Simulation summary

According to DFT (r2SCAN), Cl at an interstitial site (Cl$_{\mathrm{i}}$) in scandium nickel germanide ScNi$_{4}$Ge$_{2}$ in No. 136 has an interstitial chlorine binding energy of -2.32 eV, a volume change on inserting one Cl atom of 18.0 Å3 and a net cell magnetic moment change ΔM for one added Cl atom of 0.00 μ_B.
According to DFT (r2SCAN), Cl at an interstitial site (Cl$_{\mathrm{i}}$) in copper silicide Cu$_{8}$Si in No. 139 (remark: with the framework broken) has an interstitial chlorine binding energy of -3.53 eV.
At the DFT (r2SCAN) level, interstitial Cl in CoAl4 in Cmmm (remark: with the framework broken) shows an interstitial chlorine binding energy of -1.56 eV.
According to DFT (r2SCAN), Cl at an interstitial site (Cl$_{\mathrm{i}}$) in ordered TiGe$_{0.5}$Si$_{1.5}$ in No. 20 (remark: with the framework broken) has an interstitial chlorine binding energy of -3.99 eV.
At the DFT (r2SCAN) level, Cl at an interstitial site (Cl$_{\mathrm{i}}$) in La-Ag-In compound La$_{2}$AgIn$_{8}$ in No. 123 (remark: with one In atom pushed out of its site, with the framework broken) shows an interstitial chlorine binding energy of 1.93 eV.
At the DFT (r2SCAN) level, Cl at an interstitial site (Cl$_{\mathrm{i}}$) in scandium magnesium oxide Sc$_{2}$MgO in No. 166 shows an interstitial chlorine binding energy of 1.47 eV, a volume change on inserting one Cl atom of 13.2 Å3 and a net cell magnetic moment change ΔM for one added Cl atom of 0.00 μ_B.
According to DFT (r2SCAN), Cl at an interstitial site (Cl$_{\mathrm{i}}$) in Hf$_{4}$CO in No. 14 (remark: with one O atom pushed out of its site, with the framework broken) has an interstitial chlorine binding energy of 0.04 eV.
According to DFT (r2SCAN), interstitial Cl in Hf2CN in R-3m (remark: with one N atom pushed out of its site, with the framework broken) has an interstitial chlorine binding energy of -6.17 eV.
According to DFT (r2SCAN), Cl at an interstitial site (Cl$_{\mathrm{i}}$) in V$_{5}$SiC$_{2}$ in No. 140 (remark: with the framework broken) has an interstitial chlorine binding energy of -5.42 eV.
At the DFT (r2SCAN) level, Cl at an interstitial site (Cl$_{\mathrm{i}}$) in Mn-Fe compound Mn$_{2}$Fe$_{7}$ in No. 164 shows an interstitial chlorine binding energy of -2.48 eV, a volume change on inserting one Cl atom of 19.3 Å3 and a net cell magnetic moment change ΔM for one added Cl atom of 1.18 μ_B.
According to DFT (r2SCAN), Cl at an interstitial site (Cl$_{\mathrm{i}}$) in Mo$_{2}$AlC MAX phase in No. 194 has an interstitial chlorine binding energy of -2.43 eV, a volume change on inserting one Cl atom of 17.9 Å3 and a net cell magnetic moment change ΔM for one added Cl atom of 0.77 μ_B.
According to DFT (r2SCAN), Cl at an interstitial site (Cl$_{\mathrm{i}}$) in manganese cobalt silicide Mn$_{3}$CoSi$_{4}$ in No. 146 (remark: with one Si atom pushed out of its site, with the framework broken) has an interstitial chlorine binding energy of -4.63 eV.
According to DFT (r2SCAN), Cl at an interstitial site (Cl$_{\mathrm{i}}$) in Co-Ni compound Co$_{3}$Ni$_{2}$ in No. 166 has an interstitial chlorine binding energy of -4.37 eV, a volume change on inserting one Cl atom of 20.7 Å3 and a net cell magnetic moment change ΔM for one added Cl atom of -0.03 μ_B.
According to r2SCAN+rVV10, Cl at an interstitial site (Cl$_{\mathrm{i}}$) in tin telluride Sn$_{5}$Te$_{7}$ in No. 12 (remark: with the framework broken) has an interstitial chlorine binding energy of 0.61 eV.
At the DFT (r2SCAN) level, Cl at an interstitial site (Cl$_{\mathrm{i}}$) in calcium niobium boride CaNbB$_{4}$ in No. 191 shows an interstitial chlorine binding energy of -5.56 eV, a volume change on inserting one Cl atom of 22.0 Å3 and a net cell magnetic moment change ΔM for one added Cl atom of 0.00 μ_B.
According to DFT (r2SCAN), Cl at an interstitial site (Cl$_{\mathrm{i}}$) in zirconium germanide Zr$_{3}$Ge in No. 86 has an interstitial chlorine binding energy of 1.27 eV, a volume change on inserting one Cl atom of 15.3 Å3 and a net cell magnetic moment change ΔM for one added Cl atom of 0.25 μ_B.